First-principles data

compound	system	theory	quadrupole coupling eQVzz/h of ⁶⁹Ga [MHz]	net spin on the atom (in its Voronoi cell) [electrons]
GaN	defect pair of In substituting for Ga and Mn substituting for Ga (InGa–MnGa), charge -1, spin 5/2, about Cs symmetry, nucleus: Ga with 4 N at 1.90 to 1.96 Å, 3.18 Å from the atom with the most spin, mean of 2 alike	DD-PBE0 on HSE06 geometries	-13.0	0.011
monoclinic Ga₂O₃	defect pair of Ti substituting for Ga and a H interstitial defect (Ti_{Ga}–Hᵢ), charge +1, spin 1/2, on the Ga site with 6 O at a mean 2.00 Å, about C1 symmetry, nucleus: Ga with 4 O at 1.83 to 1.88 Å, 3.46 Å from the atom with the most spin	PBEsol on HSE06 geometries	17.5	0.001